DFT results

crystal  space group  case  theory  mean bond length at the Cr site for 12-fold coordination [angstrom]
CrMoNi6  Pmm2  superlattice period 1 + 1  PBE  2.529